Computed values

With scalar-relativistic LDA, we obtain for the rubidium–silver neutral-atom pair in isolation (most stable electronic state found within the spin-unrestricted approach) (remark: unlike r2SCAN's) a net number of unpaired spins (0.6 Å apart) of 0.00 and a net number of unpaired spins (0.7 Å apart) of 0.00.
Calculations on an isolated pair of neutral Ge and Ru atoms (lowest electronic state found, spin-unrestricted) with scalar-relativistic PBE0 (remark: unlike r2SCAN's) yield a net number of unpaired spins (0.3 Å apart) of 2, a net number of unpaired spins (0.5 Å apart) of 0.00 and a net number of unpaired spins (1.5 Å apart) of 0.00.
Calculations on the sodium–vanadium neutral-atom pair in isolation (most stable electronic state found within the spin-unrestricted approach) with scalar-relativistic LDA (remark: unlike r2SCAN's) yield a net number of unpaired spins (0.15 Å apart) of 2 and a net number of unpaired spins (0.9 Å apart) of 0.00.
Calculations on the ruthenium–barium neutral-atom pair in isolation (most stable electronic state found within the spin-unrestricted approach) with scalar-relativistic r2SCAN yield a net number of unpaired spins (0.35 Å apart) of 0.00, a net number of unpaired spins (0.4 Å apart) of 0.00, a net number of unpaired spins (0.45 Å apart) of 0.00, a net number of unpaired spins (0.5 Å apart) of 0.00, a net number of unpaired spins (0.6 Å apart) of 2 and a net number of unpaired spins (0.8 Å apart) of 2.